Simulation summary

| formula | space group | case | theory | remark | result |
|---|---|---|---|---|---|
| gaseous SiMe2I2 | - | name: diiododimethylsilane | ωB97X-D3(BJ) | - | zero-point energy 2.091 eV |
| Q³ α-cristobalite SiO$_2$(101) surface (4.9 SiOH nm⁻²) | - | band of the bend of OH bonded to Si (one mode per cell) at the reacting site after the step O-H* + GaMe3 → O-GaMe2* + CH4, supercell cross-section 1.6 nm² | GGA-PBEsol | not checked against measurements; the product may have lower forms; rough, from few k-points | infrared intensity (per cell, summed over both in-plane directions) 37 km/mol |
| amorphous In-Ga-Zn oxide (In:Ga:Zn = 2:1:1) | - | O atom (bonded to 1 In, 1 Ga and 1 Zn at 1.82 to 2.09 Å), defect-free, quenched sample 1 | r²SCAN | such values missed their lab check; a learned potential made the glass | quadrupole coupling C_Q of ¹⁷O 5.57 MHz; field-gradient asymmetry η 0.04 |
| SiBCN (amorphous, 8 at% H, model formula Si$_{28}$B$_{24}$N$_{54}$C$_8$H$_{10}$) | - | reaction Si-N + H2O → Si-OH + H-N of one molecule with one Si-N bond, lowest-lying among such bonds considered | rev-vdW-DF2 on r²SCAN+rVV10 geometries | barely checked against measurements; the glass is a bond-switching model; this glass's gap and easiest reactions may be those of defects; probably about 0.2 eV too low, to judge by coupled cluster on molecules; the molecule may have easier ways to react | transition-state energy (relative to the free gas and the empty glass) -0.53 eV |
| MoO(OH)Br$_2$* decomposition to MoO$_2$Br$_2$* + H* over Mo/N-terminated β-Mo$_2$N(001) | - | - | RPBE//rev-vdW-DF2 | - | activation barrier from the adsorbed reactant 0.94 eV |
| PdTeI | P4$_2$/mmc | at the r2SCAN equilibrium geometry | LAK | without dispersion, so weakly bound layers or chains may lie too far apart | ballistic conductance per area (across the (001) plane) 0.502 ×10¹⁵ S/m²; ballistic conductance per area (across the (100) plane) 0.0571 ×10¹⁵ S/m²; ballistic conductance per area (across the (110) plane) 0.0577 ×10¹⁵ S/m²; ballistic conductance per area (across the (101) plane) 0.416 ×10¹⁵ S/m²; ballistic conductance per area (across the (111) plane) 0.364 ×10¹⁵ S/m² |
| amorphous InGaZnO4 (cooled at 270 K/ps) | - | O atom (neighbours Zn at 1.92 Å (which has 4 O), Ga at 1.99 Å (5 O), In at 2.05 Å (4 O), Zn at 2.14 Å (5 O); 1.76 Å from the defect) at an O vacancy (charge +2; the missing O was bonded to 2 In and 2 Zn; nearest metals Zn at 1.6 Å, Zn at 1.9 Å, In at 2.5 Å, In at 2.6 Å and Ga at 3.0 Å), 1 eV broadening, energy scale calibrated to ZnO's measured peak | r²SCAN with half a core hole | not checked against measurements; a learned potential made the glass; includes a lasting rearrangement of the glass | peak cross-section of the O K-edge absorption (1st of 5 peaks) 1.03 Mb; peak cross-section of the O K-edge absorption (2nd of 5 peaks) 0.82 Mb; peak cross-section of the O K-edge absorption (3rd of 5 peaks) 0.81 Mb; peak cross-section of the O K-edge absorption (4th of 5 peaks) 0.67 Mb; peak cross-section of the O K-edge absorption (5th of 5 peaks) 0.44 Mb |
| 5-layer stack of WSe2 in AbA BcB CbC BcB CaC stacking | - | anion positions in capital letters, lowest atomic plane first | rev-vdW-DF2 | not checked against measurements | lattice constant (fixed at the lone layer's) 3.299 Å; interlayer binding energy (per interface) 22.79 meV/Å²; electrostatic potential step (vacuum above minus below) -106.5 mV; out-of-plane 2D polarization (positive upward) -0.943 pC/m |
| Si(110), with one H on each top Si atom | - | band of the symmetric Si-C stretch of CH3 bonded to Si (one mode per cell) at the reacting site after the step Si-H* + SiMe3(NMe2) → Si-SiMe3* + HNMe2, 1.3 nm² cell | r²SCAN+rVV10 | the product may have lower forms | harmonic wavenumber 630 cm-1; harmonic wavenumber with D in place of H 567 cm-1 |
| appearance of Ta⁺ from gas-phase TaH under electron impact (co-products: H + 2 e⁻) | - | - | B2GP-PLYP-D3(BJ)//ωB97X-D3(BJ) | not checked against measurements; includes a large, rough spin-orbit shift; a ground state's spin is unsure; an atom's spin-orbit lowering may be too small | thermochemical threshold energy at 0 K 9.89 eV |
| SiO$_2$/Si$_3$N$_4$ stack (structure 2) | - | Si atom (bonded to 3 N at 1.79 to 1.97 Å; 0.0 Å from the defect's centre; 2.5 Å into the amorphous Si3N4 from the interface) at a Si dangling bond (backed by three N) (charge -1; 2.5 Å into the amorphous Si3N4 from the interface) in a stack | r²SCAN ΔSCF on HSE06 geometries | atoms' shifts narrowly missed their lab check; one small model of the interface; the frozen core made Si's shifts 12% too large in test molecules | core-level Si 2p binding-energy shift (relative to the same atom without the defect) -2.26 eV |
| h-BN | P6$_3$/mmc | Pd$_{B}$ center | DD-RSH-CAM | - | highest stable charge 1 e; lowest stable charge -3 e |
| non-crystalline Ga-Zn oxide of metal composition Ga:Zn = 2:1 | - | O atom (bonded to 3 Ga; 3.77 Å from the defect) at interstitial H (charge +1; as a hydroxyl; nearest metals Ga at 2.4 Å, Ga at 2.5 Å, Zn at 2.8 Å, Zn at 2.9 Å and Zn at 3.3 Å) | LAK on r²SCAN geometries | such values missed their lab check; a learned potential made the glass; includes a lasting rearrangement of the glass | quadrupole coupling C_Q of ¹⁷O 5.73 MHz |
| first transition state in the aqueous cleavage of the Si-O bond of Si(CH3)(OH)2-OSiH3 (a cluster model of a low-k organosilicate) by HF | - | 3 further explicit waters, etchant at 1 mol/L, associative path; at this point: Si-F forms and H transfer | ωB97M-V/SMD//B3LYP-D4 | - | Si-O Wiberg bond order (bond to the leaving group) 0.62; intrinsic atomic orbital charge on the central Si 1.81 e; intrinsic atomic orbital charge on the leaving O -1.04 e; Si-F Wiberg bond order (forming bond) 0.23 |
| amorphous WO$_3$ with 4.1 × 10¹⁴ OH/cm² (model of W native oxide) | - | MoO2Br2 adsorbed, simulation cell cross-section 1.46 nm² | transition-state theory on rev-vdW-DF2//r²SCAN+rVV10 | not checked against measurements; one patch of a glass that a learned potential made | Arrhenius activation energy of molecular desorption (250 °C) 0.47 eV; log10 of the rate constant of molecular desorption in s⁻¹ (150 °C) 11.6; log10 of the rate constant of molecular desorption in s⁻¹ (250 °C) 12.7 |
| monoclinic HfO$_2$ | - | (H$_{i}$–N$_{O}$) defect complex, 3-fold Hf-coordinated O site, mean distance 2.08 Å, total magnetic moment 0 μB for q = +2 and 1 μB for q = +1 | HISS | one charge is never the lowest (negative U); this method missed its lab check | transition level above valence band (+2/+1) 2.53 eV; transition level below conduction band (+2/+1) 4.04 eV |